Computed values

| compound | space group | case | functional | result |
|---|---|---|---|---|
| Al | - | - | r²SCAN | density of electronic states g(E) within roughly 0.2 eV on either side of the Fermi level 0.366 states/eV per atom; Fermi velocity averaged over the Fermi surface 14.92 10⁵ m/s |
| beta-Lu2Si2O7 | - | - | r²SCAN | reciprocal of the direction-averaged inverse hole effective mass 2.745 m0 |
| Mn2Sb2Te5 | No. 164 | ferromagnetic configuration | rev-vdW-DF2 | ΔHf -0.05 eV per atom |
| In2GaAlO6 | No. 187 | (0001) biaxial strain, ε = -1% | MACE-MPA-0 (machine-learned potential) | lowest optical phonon frequency at Γ (imaginary shown as negative) 85.80 cm^-1 |